First-principles data

compound; space group; system; functional; E_f(V_Se) at the surface [eV]
Ge2Se3; #14; element: Se; r2SCAN+rVV10; 1.52